When monoclinic MgZnAl2GeTe3 (space group No. 7) is calculated with DFT-HSE06, the enthalpy of formation is -0.52 eV atom⁻¹.
When tetragonal KPtGa6 (space group No. 129) is calculated with DFT-r2SCAN, the shear modulus of elasticity is 25 GPa and the Young's modulus (Y) is 66 GPa.
When tetragonal YSnO2F (space group No. 129) is calculated with DFT-r2SCAN, the volume is 15.2 Å^3/atom.
When the (110) surface of Ac3BeN3 (space group P4/mmm) is calculated with DFT-r2SCAN, the surface formation energy is 0.65 J m-2.
When the (11-20) trigonal LiPb3SiSe4Br3 surface (space group No. 156) is calculated with DFT-r2SCAN, the surface formation energy is 0.09 J m-2.
When the (1 0 0) cubic Ba26LaO27 surface (space group No. 225) (slab: large) is calculated with DFT-r2SCAN, the H adsorption energy (r2SCAN) is -0.29 eV, the ΔE_CH3* (r2SCAN) is 0.41 eV and the r2SCAN adsorption energy of H relative to that of CH3 is -0.70 eV.
We ran DFT-HSE06 on monoclinic LaNb7O12 (space group No. 14) and found that its calculated lowest direct bandgap is 1.21 eV and its calculated band gap with SOC is 1.20 eV.
When a (0 1 0)-oriented surface of orthorhombic vanadium monoxide (VO) (space group No. 59) is calculated with DFT-r2SCAN, the E_ad (intact H2O, r2SCAN) is -0.75 eV.
When the (1 0 1) orthorhombic LaNiSn surface (space group No. 62) is calculated with DFT-r2SCAN, the E_ad (intact NH3, r2SCAN) is -0.78 eV.
When a H interstitial in orthorhombic TiNbB4 (space group No. 47) is calculated with DFT (LDA), the E_b of one added H atom is -1.54 eV, the change in cell volume induced by one extra hydrogen atom is 2.2 Å^3 and the change in the cell's net magnetic moment due to a single hydrogen interstitial is 0.00 μ_B.
When monoclinic ordered Sn0.5Ge0.5As (space group No. 12) is calculated with r2SCAN+rVV10, the enthalpy of formation is -0.04 eV atom⁻¹.
When tetragonal Ca4Tc5O20 (space group No. 88) is calculated with DFT-r2SCAN, the enthalpy of formation is -2.12 eV atom⁻¹.
When orthorhombic NiIrGe2 (space group No. 31) is calculated with DFT-r2SCAN, the volumetric mass density is 11.27 g/cm³, the decomposition energy (negative if stable) is -20 meV atom⁻¹, the cohesive energy E_c is 5.22 eV atom⁻¹ and the DOS at the Fermi level is 0.16 per eV per atom.
We ran r2SCAN+rVV10 on K5As4 (space group P21) and found that its calculated VBM–CBM gap is 0.00 eV.
When the (1 0 0) monoclinic Ni3Al4O9 surface (space group No. 12) is calculated with DFT-r2SCAN, the surface formation energy is 0.93 J m-2.
When trigonal Be4PoSe3 (space group No. 156) is calculated with r2SCAN+rVV10, the net magnetic moment μ is 0.00 μB/atom.